DFT results

## hydroxylated wurtzite ZnO(0001), with 5.6 bridging OH per nm², surface Zn atom (bonded to 3 O, and to N of the adsorbate; 1.3 Å below the adsorbate-free surface's top heavy atom) beside intact adsorbed trisilylamine, coverage 0.92 per nm²
r2SCAN ΔSCF on r2SCAN+rVV10 geometries results
remark: its lab check passed, but had no case like this; the slab has an unscreened polarization field; at best metastable, as a reacted form is lower; a bond of the surface opens
final-state term of ΔE_B(Zn 2p3/2) relative to the substrate peak: -0.02 eV